DFT results

[DFT-HSE06] zinc-blende InP (space group F-43m), B migration by the interstitial mechanism, path: the lowest for long-range travel, charge +1 (remark: a rival form or path lies close; the same calculation in r2SCAN missed its lab check): migration volume (positive if pressure raises the barrier) = -10.3 Å³, slope of the migration barrier with tensile biaxial strain in the (001) plane (minimum over orientations) = 29 meV/%, slope of the migration barrier with tensile biaxial strain in the (001) plane (maximum over orientations) = 65 meV/%, slope of the migration barrier with tensile strain under uniaxial stress along [110] (minimum over orientations) = 7 meV/%, slope of the migration barrier with tensile strain under uniaxial stress along [110] (maximum over orientations) = 52 meV/%
[transition-state theory on rev-vdW-DF2//r2SCAN+rVV10] bare Mo(110), reaction H2 → H* + H*, 1.12 nm² cell, gas at 10 Pa (remark: r2SCAN+rVV10 missed its lab check on barriers): log10 of the rate constant of the reaction from the adsorbed state in s⁻¹ (250 °C) = 12.9, log10 of the reverse rate constant in s⁻¹ (250 °C) = 4.1, log10 of the reaction probability per collision (250 °C) = 0.0
[HISS] an O vacancy near the interface of SiO2 on Si(001) under 1.5% biaxial tension, 2.7 Å into the amorphous SiO2 from interface 1, at a site bonded to 2 Si (remark: one site in one model; one charge is only metastable; the same calculation in HSE06 missed its lab check): transition level above valence band of Si (+1/0) = -3.02 eV
[optB88-vdW//rev-vdW-DF2] OH adlayer on Al-terminated Al3Ta(110), simulation cell of 1.4 nm² in the surface plane (remark: not checked against measurements; the surface itself rearranges; at best metastable in rev-vdW-DF2; lies above a mixture of thinner and denser layers in rev-vdW-DF2; may be far too high, as forms that rebuild the surface were set aside): mean formation energy per adsorbate (17.2 per nm², against H2O(g) and H2(g)) = -1.34 eV
[rev-vdW-DF2//r2SCAN+rVV10] (100)-(2×1) Si0.5Ge0.5 with a single H on each dimer atom, after trading 0.8 H per nm² for Cl, reaction H(surface) + HCl(g) → Cl(surface) + H2(g), lateral cell area of 1.23 nm² (remark: r2SCAN+rVV10 missed its lab check on metals; one random arrangement of the alloy): mean reaction energy (from zero up to this coverage) = -0.86 eV
[r2SCAN (VASP)] indium monoarsenide (space group F-43m), aluminum replacing indium at the intrinsic stacking fault on the (111) plane, net charge 0 e (remark: not checked against measurements): segregation energy (on the site nearest the fault plane, negative if bound) = 0.010 eV, segregation energy (on the lowest site near the fault, negative if bound) = -0.004 eV
[r2SCAN+rVV10//rev-vdW-DF2] Hf(N(CH3)2)3(ads) on HfN(100) terminated by a mixed Hf/N layer (remark: the same calculation in rev-vdW-DF2 missed its lab check; the program warned about an electronic state): formation energy (against Hf(s), CH4(g), NH3(g) and H2(g)) = 1.89 eV
[LAK on r2SCAN geometries] amorphous 1:3:2 indium-gallium-zinc oxide, nearest metal to an H on metal at interstitial H (charge -1) (remark: such values missed their lab check; a learned potential made the glass; some sites include a lasting rearrangement of the glass; most sites probably have a lower form): size of the quadrupole coupling C_Q of ⁷¹Ga (mean over 6 sites where that is Ga) = 23.1 MHz, size of the quadrupole coupling C_Q of ⁷¹Ga (lowest of 6 sites where that is Ga) = 15.4 MHz, size of the quadrupole coupling C_Q of ⁷¹Ga (highest of 6 sites where that is Ga) = 40.1 MHz, scatter (1σ) of the size of the quadrupole coupling C_Q of ⁷¹Ga (over 6 sites where that is Ga) = 9.2 MHz, size of the quadrupole coupling C_Q of ⁷¹Ga (mean over the 3 sites where it's bonded to 3 O and 1 H) = 19.2 MHz, size of the quadrupole coupling C_Q of ⁷¹Ga (mean over the 3 sites where it's bonded to 4 O and 1 H) = 27.0 MHz
[r2SCAN+rVV10] a free-standing (100) film of 6 cation layers cut from monoclinic (P21/c) ZrO2, with 4 H2O taken up on each face per 28 Å² cell (remark: not checked against measurements; some molecules are loosely bound and turn easily; sensitive to the arrangement of H): mean Bader charge of H2O bound to no cations (at the face with the higher vacuum level) = 0.00 e
[PBEsol ΔSCF on r2SCAN+rVV10 geometries] amorphous InGaZnO4 with 6.9 OH per nm², surface Ga atom (bonded to 5 O; 4.3 Å below the adsorbate-free surface's top heavy atom) beside intact adsorbed SiF4, coverage 0.86 per nm² (remark: its lab check passed, but had no case like this; one small patch, and a learned potential made the glass; the surface is metastable, as it has a lower form; a bond of the surface opens): core-level Ga 2p3/2 binding-energy shift (relative to the substrate's own line) = 0.23 eV
[r2SCAN+rVV10] H-covered 4H-SiC(000-1) with bilayer steps, apart from the reacting sites, reaction CH3* → CH2* + H* (decomposition of an adsorbed fragment; the group's H moves to a surface Si atom that is two bonds from its site) at two neighbouring atoms of a step's edge (Si-CH3 and bare Si), 2.62 nm² slab cell: zero-point correction to the activation barrier = -0.17 eV, zero-point correction to the reaction energy = -0.12 eV
[r2SCAN ΔSCF on r2SCAN+rVV10 geometries] clean NiSi(010) slab (Miller indices referred to the Pnma cell with b shortest), surface Ni atom (bonded to 4 Si, and to C of the adsorbate; 0.3 Å above the adsorbate-free surface's top heavy atom) beside reacted Ni(CO)4 (split into C3NiO3 (on Ni and Si) and CO (on Ni)), at a coverage of 0.89/nm² (remark: its lab check passed, but had no case like this; the thin slab distorts; the surface is metastable, as it has a lower form; other products may be lower): core-level Ni 2p3/2 binding-energy shift (relative to the substrate's own line) = -0.08 eV, initial-state part of the Ni 2p3/2 shift (relative to the substrate's own line) = -0.07 eV, final-state (screening) part of the Ni 2p3/2 shift (relative to the substrate's own line) = -0.01 eV
[r2SCAN on r2SCAN+rVV10 geometries] glassy Si4O5N2, one Ar atom, in the ring of 7 Si, 3 N and 4 O forming one cell's limiting constriction, whose centre lies 2.16 Å from the nearest atom of the undistorted network, shortest contact 2.50 Å for Ar···O (remark: not checked against measurements; a learned potential made the glass): barrier to permeation (highest point of the easiest path through the glass, relative to the free gas) = 2.79 eV, barrier to diffusion (highest point of the easiest path through the glass, relative to the lowest site) = 2.58 eV
[optB88-vdW//rev-vdW-DF2] NO_ads → N_ads + O_ads on the (211) surface of rhodium (remark: the same calculation in rev-vdW-DF2 missed its lab check): activation barrier from the adsorbed reactant = 0.59 eV
[HISS] V_O near the a-Al2O3/a-InGa3Zn2O8 interface, 1.2 Å deep in a-Al2O3, measured from interface 1 (remark: one site in one model; one charge is only metastable; a nearby site is lower; a lower state of another sort isn't counted; includes a wider rearrangement of the stack; a lower structure may be missing; the same calculation in HSE06 missed its lab check): transition level above valence band of amorphous InGa3Zn2O8 (+2/+1) = 4.20 eV
[r2SCAN + Boltzmann transport with electron-phonon scattering] CsCl-type LuMg (remark: this method missed its lab check on Hall coefficients for a constant mean free path): ordinary weak-field Hall coefficient at 295 K (negative if electron-like) = -1.40 ×10⁻¹⁰ m³/C, phonon-limited Hall mobility at 295 K = 7.3 cm²/(V s)
[r2SCAN ΔSCF on r2SCAN+rVV10 geometries] clean (110) surface of NiAl, surface Al atom (bonded to 6 Ni and 2 Al, and to O of the adsorbate; 0.2 Å above the adsorbate-free surface's top heavy atom; one of 2 alike) beside intact adsorbed MoO2Cl2, at a coverage of 1.08/nm² (remark: its lab check passed, but had no case like this): core-level Al 2p3/2 binding-energy shift (relative to the substrate's own line) = 0.42 eV, initial-state part of the Al 2p3/2 shift (relative to the substrate's own line) = 0.40 eV, final-state (screening) part of the Al 2p3/2 shift (relative to the substrate's own line) = 0.02 eV
[DFT-r2SCAN] amorphous 2:2:1 indium-gallium-zinc oxide, In atom (bonded to 5 O at 2.05 to 2.25 Å), defect-free, melt-quenched sample 6 (remark: such values missed their lab check, which had only other elements; a learned potential made the glass): quadrupole coupling C_Q of ¹¹⁵In = 401 MHz, field-gradient asymmetry η = 0.77
[ωB97M-V//ωB97X-D3(BJ)] ClNO⁻(g, loosely bound complex) → NCl⁻(g) + O(g) (remark: not checked against measurements): dissociation energy at 0 K = 6.82 eV
[rev-vdW-DF2] B in place of one Mo atom 4.6 Å below the Si-terminated hexagonal MoSi2(10-11) surface, B relaxes off the site (remark: this method missed its lab check on pure metals; metastable, as the impurity lies lower away from the site): substitution energy (B taken from gaseous BH3 minus 3/2 H2, Mo returned to solid Mo) = 3.48 eV
[HSE06 ΔSCF on r2SCAN+rVV10 geometries] amorphous Si3N4 bearing 4.3 NH2 groups and 4.3 NH groups per square nanometer, C atom (in C2H4O; bonded to 3 H and C) of reacted MeCHO (inserted into a surface Si-N bond), at a coverage of 0.86/nm² (remark: not checked against measurements; one small patch, and a learned potential made the glass; the surface is metastable, as it has a lower form; other products may be lower): core-level C 1s binding-energy shift (relative to C bonded to 3 H and C in gaseous MeCHO) = -2.26 eV
[r2SCAN+rVV10 with PBEsol's Born charges and ε∞] TiO2:Al (rutile, 4 Al_Ti + 2 V_O in 8 f.u.), lowest-energy arrangement identified, unstressed, P1, a ≤ b in the ideal rutile setting, single-domain constant-strain response at 0 K (remark: this method missed its lab check; the rutile cell is probably only metastable; undoped rutile TiO2 comes out much too soft): permittivity between fields of ±1 MV/cm (along b) = 26.2, polarization induced by 1 MV/cm (along b, in the stiffer sense) = 2.20 μC/cm², energy density stored at 1 MV/cm (along b, in the stiffer sense) = 1.09 J/cm³, polarization induced by 1 MV/cm (along b, in the softer sense) = 2.25 μC/cm², energy density stored at 1 MV/cm (along b, in the softer sense) = 1.13 J/cm³
[B2GP-PLYP-D3(BJ)//ωB97X-D3(BJ)] the gas-phase dissociative electron attachment e⁻ + GaClBr2 → GaBr2 + Cl⁻ (remark: not checked against measurements): thermochemical threshold energy at 0 K = 0.51 eV
[DFT-r2SCAN] amorphous 1:1:2 indium-gallium-zinc oxide, O atom (bonded to 2 Ga and 1 Zn; 3.11 Å from the defect) at an O vacancy (charge 0; the missing O was bonded to 1 In and 2 Ga; nearest metals Ga at 1.5 Å, Ga at 1.6 Å, In at 2.3 Å, Zn at 3.1 Å and Ga at 3.4 Å) (remark: such values missed their lab check; a learned potential made the glass): quadrupole coupling C_Q of ¹⁷O = 3.80 MHz, field-gradient asymmetry η = 0.74
[ωB97X-D3(BJ)] gaseous SeOF2⁻, doublet, anion of: difluorooxoselenium: zero-point energy = 0.154 eV
[LDA on r2SCAN+rVV10 geometries] a shorted capacitor of wurtzite Al0.67Sc0.33N (0001) between Al(111) electrodes, 8 cation planes thick, ordered alloy with zigzag chains of the rarer cation, fcc Al strained to fit the film, abrupt single-domain model, with 1 N added for each outermost cation at its top interface, polarized away from the top interface (remark: the same calculation in HSE06 missed its lab check; an electrode reconstructed): electron barrier (interface that the polarization points away from) = 1.12 eV, electron barrier (interface that the polarization points toward) = 0.69 eV, hole barrier (interface that the polarization points away from) = 1.48 eV, hole barrier (interface that the polarization points toward) = 1.92 eV
[PBE0-D3(BJ)//ωB97X-D3(BJ)] reaction VO(OH)3(g) + e⁻ → V(OH)3⁻(g) + O(g) (remark: not checked against measurements): thermochemical threshold energy at 0 K = 4.94 eV
[LAK + Boltzmann transport with a constant mean free path] La3Cu4P4O2 (space group I4/mmm), r2SCAN structure (remark: not checked against measurements): transverse orbital magnetoresistance Δρ/ρ (averaged over three axes, with field times mean free path at 100 T nm) = 1.1 %, transverse orbital magnetoresistance Δρ/ρ (averaged over three axes, with field times mean free path at 1000 T nm) = 44 %, longitudinal orbital magnetoresistance Δρ/ρ (averaged over three axes, with field times mean free path at 100 T nm) = 0.40 %, longitudinal orbital magnetoresistance Δρ/ρ (averaged over three axes, with field times mean free path at 1000 T nm) = 6.5 %
[DFT-HSE06] sinoite (disilicon dinitride oxide), Zn at an interstitial site: distance from the Zn atom to its nearest neighbour, N (charge +2) = 2.18 Å, distance from the Zn atom to its nearest neighbour, O (charge +1) = 2.40 Å, distance from the Zn atom to its nearest neighbour, O (charge 0) = 2.54 Å, distance from the Zn atom to its nearest neighbour, O (charge -2) = 2.50 Å
[rev-vdW-DF2] AbA-BcB-CaC-BcB stacked 4L WSe2, bottom-up stacking notation, uppercase anions (remark: not checked against measurements): spacing between the facing atomic planes of layers 1 and 2 (from the bottom) = 3.182 Å, spacing between the facing atomic planes of layers 2 and 3 (from the bottom) = 3.182 Å, spacing between the facing atomic planes of layers 3 and 4 (from the bottom) = 3.182 Å
[rev-vdW-DF2] splitting of CH3N(CH2)CH2CH2N(CH3)CH3* into CH3N(CH3)CH2CH2NCH3* and CH2* on the CoSi2(111) surface with silicon as the outermost layer: C-N distance in the transition state (breaking bond) = 2.10 Å, magnitude of the transition state's imaginary frequency (rigid slab) = 335 cm-1, net Bader charge on the adsorbate in the transition state = -0.82 e, zero-point correction to the forward barrier = -0.10 eV
[r2SCAN+rVV10] anatase TiO2 co-doped with 2 Sc and 2 Ta on Ti sites per 8 formula units, lowest-energy configuration in the search, zero-stress geometry, symmetry P-1 (remark: not checked against measurements): effective coordination number of Sc = 5.9, largest displacement of Sc from its ideal site = 0.07 Å, mean bond length of Ta = 1.969 Å, shortest bond of Ta = 1.907 Å, effective coordination number of Ta = 5.8, largest displacement of Ta from its ideal site = 0.09 Å